formula	case	method	net Bader charge on S in the ground state [e]	Δq_Bader(S) relative to the pristine bulk [e]
cubic zinc sulfide	Ag-for-Zn substitution complexed with a Cl-for-S substitution, charge 0, atom: S with 3 Zn at 2.28 to 2.30 Å and 1 Ag at 2.44 Å, 2.4 Å from the defect	r2SCAN meta-GGA	-0.90	0.04